Calculated properties

Task: estimate the rev-vdW-DF2//r2SCAN+rVV10 result for the etch step (*O)3SiF + HCl(g) + NH3(g) → (*O)2SiClF + *OH + NH3(g) (HCl breaking the Si-O back bond, with NH3 as the proton's relay) on α-cristobalite SiO2 cut along the (101) plane and hydroxylated to 4.9 Q³ Si–OH groups per nm² (1.63 nm² surface cell) (remark: r2SCAN+rVV10 missed its lab check on barriers; a higher saddle may lie on the way; the saddle covers only a later part of the step).
Answer: transition-state energy relative to the separated reactants 0.17 eV

Q: What does r2SCAN on r2SCAN+rVV10 geometries give for the reaction Ga-O + H2O → Ga-OH + H-O of one molecule with one Ga-O bond in glassy InGaZnO4 (at a 1.84 Å scissile bond chosen as representative, where the attacked gallium has 4 O ligands and the leaving oxygen binds 2 Ga and 1 Zn at 118° and 122° to the bond) (remark: barely checked against measurements; a learned potential made the glass; other bonds change too; probably about 0.2 eV too low, to judge by coupled cluster on molecules; the search is unsure in glasses with a metal; the attacked bond doesn't fully break; includes a lasting rearrangement of the glass)?
A: The reaction barrier measured from the free molecule and the empty glass is 1.62 eV.